Computed values

cubic Nb4Ga2C in F-43m
functional: r2SCAN meta-GGA
volume: 15 Å³ per atom

rhombohedral HfNi6Si4(01-12) surface in R-3m
functional: r2SCAN meta-GGA
remark: on (01−12), N next to Si, H to Hf and Ni
energy of NH3's fragments side by side in r2SCAN: -0.87 eV

orthorhombic HgZn3S4 in Pmn21
functional: r2SCAN+rVV10
formation energy: -0.8 eV per atom

orthorhombic Sc23Al40PO96 in C222
functional: r2SCAN meta-GGA
volume: 10 Å³ per atom

monoclinic Mn2Ga2Sn(201) surface in C2/m
functional: r2SCAN meta-GGA
surface energy: 0.8 J/m²

tetragonal scheelite BiVO4, neutral O vacancy (Vac_{O})
functional: r2SCAN meta-GGA
change of the net moment by a vacancy: 2 μB

tetragonal Nb5Pd4P4 in I4/m
functional: r2SCAN, quasi-harmonic to first order
mean linear thermal expansion at 300 K by r2SCAN: 8.8 10⁻⁶/K
mean linear thermal expansion from 300 to 1000 K by r2SCAN: 9.4 10⁻⁶/K
mean Grüneisen parameter at 300 K by r2SCAN: 2.05
thermal pressure coefficient at 300 K by r2SCAN: 5.19 MPa/K

monoclinic Tl2Hg3Se4 in C2/c
functional: r2SCAN+rVV10
elongation of the equilibrium shape: 1.23
flatness of the equilibrium shape: 1.17
share of the equilibrium shape on its main form of face: 25 %
mean surface energy of the equilibrium shape: 0.35 J/m²
formation energy of a 5 nm particle: -0.254 eV per atom
sphericity of the equilibrium shape: 0.92

tetragonal Ag2HgSiS4 in I-42m
functional: r2SCAN meta-GGA
shear modulus: 17 GPa
Young's modulus: 46 GPa

orthorhombic Er2CoGe6 in Amm2
functional: r2SCAN+rVV10
elongation of the equilibrium shape: 1.05
flatness of the equilibrium shape: 1.03
share of the equilibrium shape on its main form of face: 26 %
mean surface energy of the equilibrium shape: 1.36 J/m²
formation energy of a 5 nm particle: -0.296 eV per atom
sphericity of the equilibrium shape: 0.96

SrLa2Te4 in I-42d
functional: r2SCAN+rVV10
bulk modulus: 48 GPa

MgAg2Zn in Fm-3m, (331) surface
functional: r2SCAN+rVV10
remark: perhaps lowered by a distortion
surface energy: 1.3 J/m²

trigonal Sr2InGe3 in P3m1
functional: r2SCAN meta-GGA
formation energy: -0.5 eV per atom

AgCd2AlS4 in Pmn21
functional: G0W0 with spin-orbit coupling
computed band gap: 2.9 eV

tetragonal LiGeBO4 in I-4
functional: HSE06 hybrid DFT
computed band gap: 6.8 eV

ZnIn2SnP4 in I-4, (211) surface
functional: r2SCAN+rVV10
surface energy: 1.0 J/m²

rhombohedral YZrN2 in R-3m
functional: r2SCAN meta-GGA
elongation of the equilibrium shape: 1.01
flatness of the equilibrium shape: 1
share of the equilibrium shape on its main form of face: 100 %
mean surface energy of the equilibrium shape: 1.35 J/m²
formation energy of a 5 nm particle: -1.809 eV per atom
sphericity of the equilibrium shape: 0.81

orthorhombic perovskite GdGaO3
functional: r2SCAN+rVV10
shear modulus: 92 GPa
Young's modulus: 241 GPa

ilmenite KSbO3
functional: optB86b-vdW
formation energy: -1.7 eV per atom

orthorhombic Bi11In20SbSe48 in F222, no spin
functional: HSEsol
computed least direct gap: 1.71 eV
density: 6.38 g/cm³

tetragonal Tb5Pd2Bi in I4/mcm
functional: r2SCAN meta-GGA
formation energy: -0.8 eV per atom

monoclinic Hg4SiSe6 in Cc
functional: r2SCAN+rVV10
magnetic moment: 0.0 μB per atom

monoclinic Ga4SiO8 in C2/m, interstitial Ca atom (Ca_{i})
functional: the study of a defect (r2SCAN, against HSE06's band edges)
defect's formation energy in mid-gap, under the growth that favours it: -0.33 eV
interstitial's formation energy in mid-gap, from its element: -4.41 eV

tetragonal Sc4AsSe3 in I4/mmm
functional: r2SCAN meta-GGA
volume: 20 Å³ per atom

tetragonal Ta3Be2 in P4/mbm
functional: r2SCAN meta-GGA
density: 13.24 g/cm³
energy above competing phases: -4 meV/atom
cohesive energy: 6.50 eV/atom
states at Fermi level: 0.69 per eV per atom
measured: density = 13.27 g/cm³ (X-ray density)

Hf2Sb2H in P-4m2
functional: r2SCAN meta-GGA
shear modulus: 52 GPa
Young's modulus: 122 GPa

orthorhombic Mg7Ta16AsO48 in Fmmm
functional: HSE06 hybrid DFT
density: 7.86 g/cm³
energy above competing phases: 47 meV/atom

tetragonal La5GeSe4 in I4/m
functional: r2SCAN meta-GGA
elongation of the equilibrium shape: 1
flatness of the equilibrium shape: 1.014
mean surface energy of the equilibrium shape: 0.62 J/m²
formation energy of a 5 nm particle: -1.902 eV per atom
sphericity of the equilibrium shape: 0.82

tetragonal Ca2AgInTe4 in I-42m
functional: an optimally tuned hybrid with spin-orbit coupling
computed band gap: 2.5 eV

monoclinic SnGe4O9 in C2, Sb at the Sn position (SbSn)
functional: the study of a defect in HSE06 (with r2SCAN's lattice and size correction)
defect's donor level by HSE06, below the conduction-band bottom: 1.70 eV
defect's acceptor level by HSE06, above the valence-band top: 3.05 eV
defect's deepest level by HSE06, from the nearer band edge: 1.70 eV

orthorhombic Ti5ON4(010) surface in Immm
functional: r2SCAN meta-GGA
work function: 2.6 eV

A15 Nb3Si in Pm-3n
functional: DFT (PBEsol)
shear modulus: 88 GPa
Young's modulus: 228 GPa